DFT results

crystal & system & theory & remark & result \\
\hline
V_O + 2F defect close to the orthorhombic Hf$_{0.5}$Zr$_{0.5}$O$_{2}$(100)/amorphous Al$_{2}$O$_{3}$ interface & at a depth of 0.7 Å in amorphous Al$_{2}$O$_{3}$ from interface 1 & HSE06 hybrid DFT & one site in one model; not checked against measurements & binding energy against dissociation into 2 free F atoms (positive = bound), with charge +1 conserved 8.60 eV; binding energy against dissociation into 2 free F atoms (positive = bound), with charge 0 conserved 12.17 eV; binding energy (positive if bound) relative to 2 free F atoms (Fermi level at the CBM of orthorhombic Hf0.5Zr0.5O2) 12.17 eV \\
complex of one oxygen vacancy and 2 fluorine atoms near the a-Al$_{2}$O$_{3}$/a-SiO$_{2}$ interface & at a depth of 1.7 Å in amorphous SiO$_{2}$ from interface 1 & HSE06 hybrid DFT & one site in one model; includes a wider rearrangement of the stack; not checked against measurements & binding energy against dissociation into 2 free F atoms (positive = bound), with charge +1 conserved 9.24 eV; binding energy against dissociation into 2 free F atoms (positive = bound), with charge 0 conserved 10.71 eV; energy required to remove 2 F as free atoms, with E$_{F}$ at the mid-gap of amorphous Al$_{2}$O$_{3}$ 10.71 eV; energy required to remove 2 F as free atoms, with E$_{F}$ at the CBM of amorphous Al$_{2}$O$_{3}$ 10.71 eV \\
O vacancy with 2 F atoms added near the interface between amorphous HfO$_{2}$ and monolayer MoS$_{2}$ & at a depth of 1.1 Å in amorphous HfO$_{2}$ from interface 1 & r2SCAN+rVV10 & one site in one model; the defect moves or rebonds away from this site; includes a wider rearrangement of the stack; not checked against measurements & binding energy against dissociation into 2 free F atoms (positive = bound), with charge 0 conserved 12.23 eV \\
complex of one oxygen vacancy and 2 fluorine atoms near the a-La$_{2}$O$_{3}$/a-HfO$_{2}$ interface & at a depth of 0.5 Å in amorphous HfO$_{2}$ from interface 1 & HSE06 hybrid DFT & one site in one model; includes a wider rearrangement of the stack; not checked against measurements & binding energy against dissociation into 2 free F atoms (positive = bound), with charge 0 conserved 13.05 eV; energy required to remove 2 F as free atoms, with E$_{F}$ at the CBM of amorphous La$_{2}$O$_{3}$ 12.30 eV \\